DFT results

compound & symmetry & case & functional & remark & result \\
\hline
gaseous SnH2I2⁻ & - & doublet, anion of: dihydridodiiodotin & ωB97X-D3(BJ) & - & zero-point energy 0.371 eV; lowest harmonic wavenumber 48 cm-1; highest harmonic wavenumber 1840 cm-1 \\
gas-phase dissociative electron attachment e⁻ + SiMe2(tBu) → SiMe(tBu)⁻ + CH3 & - & - & B2GP-PLYP-D3(BJ)//ωB97X-D3(BJ) & not checked against measurements & thermochemical threshold energy at 0 K 2.13 eV \\
model SiOCH: methylated a-SiO$_2$, 2.8 Si-CH$_3$ nm⁻², 1.4 OH nm⁻² & - & tricarbonyl(1,3-cyclohexadiene)ruthenium adsorbed on a full inhibitor layer of acetic acid (bound by AcOH + OH* → C2H3O2* + H2O; 0.7 per nm²), surface cell area 1.45 nm² & r2SCAN+rVV10 & one patch of a glass that a learned potential made; the slab may have a lower form & shortest distance from the molecule's H to the surface's Si 2.84 Å; height of the precursor's Ru above the undisturbed layer's top heavy atom 0.7 Å; net Bader charge of the adsorbed molecule 0.00 e \\
scission of TiH(CH$_3$)Cl$_2$* into Ti(CH$_3$)Cl$_2$* and H* on γ-TiAl(110) terminated by Al & - & - & harmonic transition-state theory on r2SCAN+rVV10//rev-vdW-DF2 & the same calculation in rev-vdW-DF2 missed its lab check on barriers; the energy of spin polarization is rev-vdW-DF2's; the slab's lower magnetic state isn't used & log10 of the backward rate constant in s⁻¹ (300 °C, per site at unit coverages) 9.1 \\
SnHgCa & #186 & r2SCAN-relaxed structure & HSE06 hybrid DFT & - & mean Fermi velocity 5.64 ×10⁵ m/s \\
OH-terminated amorphous Al$_2$O$_3$ (7.2 OH nm⁻²) & - & reaction C3H9OSi* + H2 → C3H10OSi + H* at a full inhibitor layer of (diethylamino)trimethylsilane (bound by SiMe3(NEt2) + H* → SiC3H9* + C4H11N; 2.7 per nm²), surface cell area 1.11 nm² & optB88-vdW//r2SCAN+rVV10 & r2SCAN+rVV10 missed its lab check on layers' densities and losses; one patch of a glass that a learned potential made; the slab has a lower form & activation barrier (from the adsorbed state) 1.77 eV; transition-state energy (relative to the separated reactants) 1.69 eV; reaction energy (from the separated reactants to the adsorbed products) 1.05 eV; reaction energy (from the separated reactants to the separated products) 2.39 eV; desorption energy of the gaseous product 1.35 eV \\
β-Si3N4 & P63/m & Mn on Si's site, charge +1, spin 1, about Cs symmetry, nucleus: Si with 4 N at 1.72 to 1.75 Å, 2.95 Å from the atom with the most spin, mean of 2 alike & PBEsol on HSE06 geometries & the isotropic part lacks core polarization & isotropic ²⁹Si hyperfine coupling a -7.93 MHz; axial ²⁹Si hyperfine coupling b (A∥ = a + 2b) -1.14 MHz \\
one F atom replacing one O atom in amorphous In-Ga-Zn oxide (In:Ga:Zn atomic ratio 2:1:2) & - & in place of an O atom that was bonded to two Zn (2.03, 2.08 Å) and two In (2.11, 2.25 Å) & HSE06 hybrid DFT & a learned potential made the glass; not checked against measurements; one site in one model; includes a lasting rearrangement of the glass & reaction energy of filling the O vacancy (negative if favourable) (from ½F2, charge 0 when empty and +1 when filled, Fermi level at the conduction band minimum) -4.52 eV; reaction energy of filling the O vacancy (negative if favourable) (from ½F2, charge +2 when empty and +1 when filled, Fermi level at the conduction band minimum) -3.87 eV \\
the gas-phase reaction Al(CH3CH(CH3)O)(CH3)2 + SiH(OSiH3)3 → AlH(CH3CH(CH3)O)(CH3) + Si(CH3)(OSiH3)3 & - & second reactant: a molecular model of a hydride; surface modeled: silica & r2SCAN-D4//ωB97X-D3(BJ) & not checked against measurements & reaction enthalpy at 298 K -13.9 kJ/mol \\
V_In with added H near the a-Al$_2$O$_3$/a-In$_3$GaZn$_2$O$_8$ interface & - & within non-crystalline In$_3$GaZn$_2$O$_8$, 2.3 Å from interface no. 1 & HSE06 hybrid DFT & one site in one model; the glass itself may hold the carrier; the passivant doesn't stay bonded at the defect; this method missed its lab check & transition level above valence band of amorphous In3GaZn2O8 (+1/0) 1.29 eV \\
zinc-blende GaAs & F-43m & Cl on As's site, charge +2 & DFT (PBEsol) & - & distance from Cl to Ga (the 4 nearest Ga) 2.71 Å; stretching force constant between Cl and Ga (the 4 nearest Ga) -0.4 eV/Å² \\
polar orthorhombic (Pca21) Hf$_{0.5}$Zr$_{0.5}$O$_2$ with V on 6.25% of the cation sites and N on 3.12% of the anion sites & - & fully relaxed at zero stress, one Hf$_{15}$Zr$_{15}$V$_2$O$_{62}$N$_2$ special quasirandom structure, uniform switching path that exchanges the polar and spacer layers & DFT-LDA & not checked against measurements & energy of the reversed state relative to the start, with the dopants left in place 16.8 meV per formula unit; spontaneous polarization (half the charge switched along c) 52.2 μC/cm² \\
amorphous Ga$_2$O$_3$ & - & O atom (bonded to 4 Ga; 3.27 Å from the defect) at an O vacancy (charge +2; the missing O was bonded to 3 Ga; nearest metals Ga at 1.7 Å, Ga at 2.0 Å, Ga at 2.0 Å, Ga at 3.0 Å and Ga at 3.5 Å) & r2SCAN meta-GGA & such values missed their lab check; a learned potential made the glass; includes a lasting rearrangement of the glass & quadrupole coupling C_Q of ¹⁷O 3.44 MHz; field-gradient asymmetry η 0.64 \\
anatase TiO2 with 2 Ca for Ti and 2 O vacancies in 8 formula units & - & lowest arrangement found, stress-free, space group P-1 & HSE06 on r2SCAN+rVV10 geometries & not checked against measurements; the anatase cell is probably only metastable; the anatase cell is partly reconstructed & calculated band gap 4.45 eV \\
bare (111)-oriented copper surface & - & ordered monolayer of the thiol C6H5F9S (R-SH → RS* + ½ H2, R = 1H,1H,2H,2H-perfluorohexyl) & optB88-vdW on rev-vdW-DF2 geometries & not checked against measurements; without the metal adatoms that real thiolates bind; a small difference, which magnifies errors & reaction energy per added molecule (on going from 2.60 to 3.04 per nm², negative if favourable) -3.0 eV; reaction energy per added molecule (on going from 3.04 to 3.64 per nm², negative if favourable) -1.6 eV \\
monoclinic hafnium dioxide & - & N replacing O, charge +2, spin 1/2, on the O site with 3 Hf at a mean 2.08 Å, about C1 symmetry, nucleus: O with 1 N at 1.39 Å and 3 Hf at 2.26 to 2.28 Å, 1.39 Å from the atom with the most spin & HSE06 hybrid DFT & - & net p spin on the atom (in its PAW sphere) 0.082 electrons \\
F on O's site in amorphous In-Zn oxide (In:Zn = 1:3) & - & at an O site originally bonded to Zn at 1.99 Å, Zn at 2.02 Å, In at 2.13 Å, In at 2.30 Å, Fermi level at the conduction band minimum, against ½F2 and ½O2 & r2SCAN meta-GGA & a learned potential made the glass; not checked against measurements; one site in one model & formation energy (charge +1) -0.88 eV \\
Th at the Ir/TaN coincidence phase boundary, (111) plane of Ir against the Ta-terminated (0001) plane of WC-type TaN & - & one solute atom per 1.02 nm², with TaN strained 2.7% and 2.7% to fit a 16:13 surface-cell match at 13.9° rotation & RPBE & not checked against measurements; an idealized interface, with no sites tried inside the TaN & segregation energy from a substitutional site in bulk Ir (negative if bound) (most stable site) -0.63 eV \\
p(2×2)-O/Ir(111) (0.25 ML, fcc hollow) & - & C atom (bonded to 3 H and N; one of 8 alike) of intact adsorbed Hf(NMe2)4, coverage = 0.98/nm2 & r2SCAN on r2SCAN+rVV10 geometries & - & Bader charge of C (ground state) 0.27 e; Bader charge of C (with the core hole, counting its charge) -0.82 e; adsorbate's gain of Bader electrons with the core hole (which overstates the charge transfer) 0.50; range of the initial-state C 1s shifts over the like atoms (highest less lowest) 0.41 eV \\
polar dissociation of an isolated GeCl$_2$(OH)$_2$ molecule to GeCl$_2$(OH)⁺ and OH⁻ by electron impact & - & - & ωB97M-V//ωB97X-D3(BJ) & not checked against measurements & thermochemical threshold energy at 0 K 10.74 eV \\
[MgF(OH)(H$_2$O)$_4$] in aqueous solution & - & singlet with a distorted octahedral ligand arrangement & ωB97M-V/SMD//B3LYP-D4 with no outer waters & - & HOMO energy -9.930 eV; LUMO energy (may be a diffuse state) 0.539 eV; continuum solvation energy -181.1 kJ/mol; dipole moment 8.52 D \\
unpassivated silicon (100) in the p(2×2) tilted-dimer structure & - & Cl atom (bonded to Si; Cl-Si 2.08 Å; one of 4 alike) of intact adsorbed Si2Cl6, coverage = 0.85/nm2 & HSE06 ΔSCF on r2SCAN+rVV10 geometries & its lab check passed, but had no case like this; at best metastable, as a reacted form is lower & core-level Cl 2p3/2 binding energy (from the vacuum level of the adsorbate-free surface, calibrated to one measured line) 204.27 eV \\
aqueous cleavage of the Zn-O bond of Zn(OH)(H2O)2-OGa(OH)2(H2O) (a cluster model of an oxide of In, Ga, Zn or Sn, such as IGZO or ITO) by oxalic acid & - & plus 3 explicit H2O, etchant conc. 1 M, route beginning with attachment of the incoming group to the metal & r2SCAN-D4/SMD//B3LYP-D4 & this method missed its lab check; includes the metal's uptake of water; the metal may hold too few waters; forms with a further bridge, which can be much lower, were left out & Gibbs energy of the reactant complex relative to the separated reactants (25 °C) -52.2 kJ/mol; Gibbs energy of the first transition state relative to the separated reactants (Zn-O forms, 25 °C) -42.6 kJ/mol; Gibbs energy of the first intermediate relative to the separated reactants (with the bond whole and a new group other than water on the metal, 25 °C) -68.0 kJ/mol; Gibbs energy of the second transition state relative to the separated reactants (Zn-O forms, 25 °C) -48.5 kJ/mol; Gibbs energy of the second intermediate relative to the separated reactants (with the bond whole and a new group other than water on the metal, 25 °C) -69.2 kJ/mol; Gibbs energy of the third intermediate relative to the separated reactants (with the bond whole and a new group other than water on the metal, 25 °C) -76.4 kJ/mol \\
pyrrole adsorbed on bare CoSi2(111), ending in a Si-Co-Si trilayer & - & coverage 0.91 × 10¹⁴ cm⁻², molecular state & rev-vdW-DF2 & not checked against measurements & adsorption energy (negative if bound) -0.76 eV \\
yttrium nickel borocarbide (YNi$_2$B$_2$C) & #139 & r2SCAN-relaxed structure & r2SCAN meta-GGA & - & ballistic conductance per area (across the (001) plane) 0.671 ×10¹⁵ S/m²; ballistic conductance per area (across the (100) plane) 0.759 ×10¹⁵ S/m²; ballistic conductance per area (across the (110) plane) 0.807 ×10¹⁵ S/m²; ballistic conductance per area (across the (101) plane) 0.763 ×10¹⁵ S/m²; ballistic conductance per area (across the (111) plane) 0.797 ×10¹⁵ S/m² \\
Al$_7$ScN$_8$ & #8 & S replacing N, atomically ordered alloy, substitution at the 2a Wyckoff site, 4 neighbouring Al atoms, average site–Al distance 1.94 Å & DD-RSH-CAM & - & distance from the S atom to its nearest neighbour, Al (charge +1) 2.25 Å; displacement of the S atom from the lattice site (charge +1) 0.07 Å \\
an isolated pair of neutral Mo and Ba atoms & - & lowest electronic state found, spin-unrestricted & scalar-relativistic r2SCAN & - & expectation value of S² (0.35 Å apart) 2.01; expectation value of S² (0.4 Å apart) 2.01; expectation value of S² (0.45 Å apart) 2.01; expectation value of S² (0.5 Å apart) 2.01; expectation value of S² (0.6 Å apart) 2.00; expectation value of S² (0.7 Å apart) 6.07 \\
Al-terminated RuAl(100): AlH$_3$(N(CH$_3$)$_3$)* -> AlH$_2$(N(CH$_3$)$_3$)* + H* & - & - & rev-vdW-DF2 & - & Al-H distance in the transition state (breaking bond) 3.76 Å; magnitude of the transition state's imaginary frequency (rigid slab) 232 cm-1; net Bader charge on the adsorbate in the transition state -0.64 e; zero-point correction to the forward barrier -0.10 eV \\
HZO (HfZrO$_4$) & #2 & Ga replacing Hf, alloy with ordered site occupancies & r2SCAN meta-GGA & - & Bader charge of the Ga atom (defect charge -1) 2.01 e \\
the gas-phase reaction TiFCl3 → TiFCl2 + Cl & - & - & CCSD(T)//PBE0-D3(BJ) & - & bond dissociation enthalpy at 298 K 374.9 kJ/mol \\
SiO2 on Si(001) (model 3) & - & Si dangling bond (backed by three O) (charge +1; 3.3 Å into the amorphous SiO2 from the interface; nearest its centre are Si at 0.0 Å, O at 1.5 Å and O at 1.6 Å) in a stack & PBEsol on HSE06 geometries & atoms' shifts narrowly missed their lab check; one small model of the interface & initial-state O 1s binding-energy shift caused by the defect (one atom 3.4 Å from the defect's centre) 0.62 eV; initial-state O 1s binding-energy shift caused by the defect (one atom 3.5 Å from the defect's centre) 0.89 eV; initial-state O 1s binding-energy shift caused by the defect (one atom 3.6 Å from the defect's centre) 0.88 eV; initial-state O 1s binding-energy shift caused by the defect (one atom 3.8 Å from the defect's centre, the lower in value of 2 sorts there) 0.39 eV; initial-state O 1s binding-energy shift caused by the defect (one atom 3.8 Å from the defect's centre, the higher in value of 2 sorts there) 0.90 eV; initial-state O 1s binding-energy shift caused by the defect (one atom 3.9 Å from the defect's centre) 0.69 eV \\
gaseous WHF2⁻ & - & triplet, anion of: difluorohydridotungsten & r2SCAN-D4//ωB97X-D3(BJ) & a ground state's spin is unsure & electronic energy of the quintet relative to the triplet 0.05 eV \\